Calculated properties

Within r²SCAN, Bi4Rh7S4 (C2/m) is found to have a zz component of the S electric-field-gradient tensor in its principal axis system of 2.09 ×10²¹ V/m², a η of the EFG at S of 0.67, a S NQCC (absolute value) of 3.51 MHz and a highest NQR transition frequency for S of 1.88 MHz.
NaPb2OsO6 (P21/c) was studied in HSE06, where its calculated single-spin-channel band gap equals 1.13 eV.
Within r2SCAN+rVV10, AsBr2La2 (P-3m1) is found to have a volume per atom of 32.4 Å³ per atom.
AgBr5KPu (C2/c) was studied in r2SCAN+rVV10, where its abs(m_spin) on Pu (SOC) equals 4.64 μB and its total spin mag. moment incl. SO coupling equals 4.86 μB per formula unit.
Within r²SCAN, Ni5SiB (P4/mmm) is found to have a logarithmic derivative of the magnetic moment with respect to volume of 6.62 and a bulk modulus B of 242 GPa.
Within r²SCAN, AgZr2 (C2/m) is found to have an imaginary part of the interband dielectric function at 0.5 eV of 66, an imaginary part of the interband dielectric function at 0.75 eV of 46, an imaginary part of the interband dielectric function at 1 eV of 38, an imaginary part of the interband dielectric function at 1.25 eV of 35, an imaginary part of the interband dielectric function at 1.5 eV of 30 and an imaginary part of the interband dielectric function at 2 eV of 25.
Al3Zn3Zr2 (Pmmm) was studied in r²SCAN, where its per-atom electron population of the occupied Zr(4d) states equals 3.8, its centroid of the occupied Zr 4d PDOS (EF = 0) equals -2.04 eV, its per-atom electron population of the occupied Zn(3d) states equals 9.9, its centroid of the occupied Zn 3d PDOS (EF = 0) equals -7.40 eV, its per-atom electron population of the occupied Al(3p) states equals 2.5 and its centroid of the occupied Al 3p PDOS (EF = 0) equals -3.27 eV.
CdHPd3 (Pm-3m) was studied in r²SCAN, where its imaginary part of the interband dielectric function at 3 eV equals 8.9 and its imaginary part of the interband dielectric function at 5 eV equals 3.5.
BaCl6CsU (P-31c) was studied in r2SCAN+U, where its uranium site moment equals 2.72 μB.
Within r²SCAN, Nb3Mn8Zn (Cm) is found to have a plasma energy of 1.72 eV, a root-mean-square Fermi velocity of 1.54 ×10⁵ m/s, a product of resistivity and mean free path of 27.6 ×10⁻¹⁶ Ω m², a lowest plasma frequency ωp of 1.53 eV, a largest principal plasma frequency of 1.84 eV and a ρ0λ along the best axis of 24.0 ×10⁻¹⁶ Ω m².
Within r²SCAN, InRu5V4 (P4/mmm) is found to have a shear modulus G of 94.4 GPa, an E-modulus of 248 GPa, a Poisson's ratio of 0.32, a crystallographic density Dx of 9.73 g/cc, a bulk modulus B of 224 GPa and an AU of 0.15.
Cl6HfZn (P-31c) was studied in r2SCAN+rVV10, where its hole eff. mass (ab plane) equals 4.1 m0 and its hole effective mass along c equals 14 m0.